Computed values

m-hafnium oxide, Zr_Hf-Hᵢ associate, charge 0, spin 1/2, about C1 symmetry, nucleus: O with 3 Hf at 2.13 to 2.26 Å and 1 Zr at 2.17 Å, 2.17 Å from the atom with the most spin
functional: DD-PBE0 on HSE06 geometries
remark: this charge is never the stable one
isotropic hyperfine interaction with the oxygen-17 nucleus: 0.13 MHz
anisotropic ¹⁷O hyperfine coupling constant b (A∥ = a + 2b): -6.88 MHz
net unpaired spin inside the atomic Voronoi polyhedron: 0.077 electrons

α-cristobalite SiO₂(101) with 4.9 single Si-OH groups per nm², reaction O-Zr(NMe2)3* + OH → O-Zr(NMe2)2(OH)* + NMe2 (ligand's substitution by a radical; following O-H* + Zr(NMe2)4 → O-Zr(NMe2)3* + HNMe2; the grafted Zr is bonded to one O and one OH of the surface), periodic surface cell, 1.63 nm²
functional: ωB97M-V//r2SCAN+rVV10
remark: not checked against measurements; the starting surface has a lower form
overall reaction energy, from separated reactants to separated products: -1.66 eV

near-interface H interstitial in HfO₂/Ge(001), 1.4 Å into the amorphous HfO2 from interface 2, the lower (001) face of Ge against HfO2, bonded to 1 O at charge +1, bonded to 2 Hf at charge -1, Fermi level at the VBM of Ge, against H2 molecules
functional: DFT-r2SCAN
remark: one site in one model; includes a wider rearrangement of the stack; its depth differs with its charge; not checked against measurements
formation energy, charge state -1: 2.44 eV

reaction Ti(CH3)2Cp2* → Ti(CH3)2(Cp)* + (Cp)* on Si-terminated C49-TiSi2(021) (axes a < c < b)
functional: RPBE//rev-vdW-DF2
remark: this method puts whole depositions too far uphill
surface reaction energy ΔE, each adsorbate in its own cell: 0.50 eV

amorphous In-Zn oxide (In:Zn = 2:1), In atom (bonded to 5 O; 3.71 Å from the defect) at an O vacancy holding one H (charge +1; as H on metal; the missing O was bonded to 4 In; nearest metals In at 1.9 Å, In at 2.1 Å, In at 2.4 Å, In at 2.6 Å and In at 3.3 Å)
functional: DFT-r2SCAN
remark: not checked against measurements; a learned potential made the glass; without the cell's charged background, about 0.2 eV higher per unit of positive charge; with the core hole its sign may differ
initial-state In 1s core-level binding energy shift relative to the In average in the defect-free film: -0.10 eV
ΔEB(In 1s, initial state) with respect to the same site in the defect-free cell: 0.07 eV

reaction MoHCp(CO)3* + O* → MoHCp(CO)2* + CO2* on Mo(110) precovered with 11.4 O per nm², cell cross-section 1.75 nm^2
functional: harmonic transition-state theory on r2SCAN+rVV10//rev-vdW-DF2
remark: the same calculation in rev-vdW-DF2 missed its lab check on clean surfaces' barriers; a bond is so stretched that an adsorbate may be little more than its pieces; it may split as it lands; the layer rearranges into a lower form than its reference; the layer has a lower arrangement that the search missed; the barrier may be far too high, as the path may not begin at the reactant's lowest pose; the layer rearranges into a higher form than its reference, and a lower one may exist; may be too fast, as any rise to the separated fragments isn't counted
log10 of the forward rate constant in s⁻¹ at 200 °C, per site at unit coverages: -18.6
log10 of the forward rate constant in s⁻¹ at 300 °C, per site at unit coverages: -13.0
log10 of the forward rate constant in s⁻¹ at 400 °C, per site at unit coverages: -9.1

N migration (inward) at PtSi(011) (Si termination), cell axes b < a < c, 1.3 N per nm², starting at the favoured surface site and ending at the favoured site ≤ 2.37 Å deep
functional: RPBE on rescaled rev-vdW-DF2 geometries
remark: not checked against measurements; metastable, as a structure with a displaced host atom lies lower; the saddle leads to a state with a displaced host atom; not the effective barrier, as the route passes a lower minimum that would trap the atom
ETS − EIS without zero-point energy: 1.18 eV

interstitial H at the coincidence interface of B20 CoSi(001) with Ti-terminated TiN(111), Γ = 1/1.15 atoms/nm², 6:15 interface supercell, twisted by 0°, TiN lattice strained 1.5% and -2.4%
functional: RPBE
remark: the same calculation in r2SCAN missed its lab check; an idealized interface, with no sites tried inside the TiN; the interface was relaxed in a higher electronic state; the conductor would break within itself first
ΔW_sep per solute atom (Rice-Wang), solute on the CoSi fracture surface, negative for embrittlement: 0.01 eV